Calculated properties

otherwise clean Si(001)-2×1, reaction H* + H* → H2(g) (recombinative desorption) at the two atoms of one dimer (Si-H and Si-H), 2.36 nm² cell | transition-state theory on rev-vdW-DF2//r2SCAN+rVV10 (remark: r2SCAN+rVV10 missed its lab check on barriers) | log10 of the rate constant of crossing the barrier in s⁻¹ (400 °C): -3.4 | log10 of the rate constant of crossing the barrier in s⁻¹ (600 °C): 0.5 | log10 of the rate constant of crossing the barrier in s⁻¹ (800 °C): 2.9 | log10 of the rate constant of crossing the barrier in s⁻¹ (1000 °C): 4.6
otherwise H-covered Si(001)-2×1 with rebonded SB steps, reaction Si2H6(g) → Si2H5* + H* (dissociative adsorption) at two neighbouring rebonded atoms at a step's foot (bare Ge and bare Ge), 4.73 nm² cell | transition-state theory on r2SCAN+rVV10 (remark: this method missed its lab check on barriers) | log10 of the rate constant of crossing the barrier in s⁻¹ (from the adsorbed state, 800 °C): 11.6 | log10 of the rate constant of crossing the barrier in s⁻¹ (from the adsorbed state, 1000 °C): 11.6
OH-terminated amorphous SiO2 (4.1 OH/nm²), reaction O-H* + Si2H6 → O-SiH3* + SiH4 (first ligand exchange), 1.45 nm² slab cell | transition-state theory on ωB97M-V//r2SCAN+rVV10 with a CCSD(T) cluster correction (remark: r2SCAN+rVV10 missed its lab check on barriers; one patch of a glass that a learned potential made) | log10 of the rate constant of crossing the barrier in s⁻¹ (from the adsorbed state, 300 °C): -6.0 | log10 of the rate constant of crossing the barrier in s⁻¹ (from the adsorbed state, 400 °C): -3.4
β-Si3N4(0001) substrate with reactive-site densities of 6.0 NH2/nm² and 6.0 NH/nm², reaction N-H* + Hf(OtBu)4 → N-Hf(OtBu)3* + tBuOH (first ligand exchange), 1.50 nm² slab cell | transition-state theory on r2SCAN+rVV10 (remark: this method missed its lab check on barriers) | log10 of the rate constant of crossing the barrier in s⁻¹ (from the adsorbed state, 100 °C): 2.9 | log10 of the rate constant of crossing the barrier in s⁻¹ (from the adsorbed state, 200 °C): 5.0 | log10 of the rate constant of crossing the barrier in s⁻¹ (from the adsorbed state, 300 °C): 6.3 | log10 of the rate constant of crossing the barrier in s⁻¹ (from the adsorbed state, 400 °C): 7.3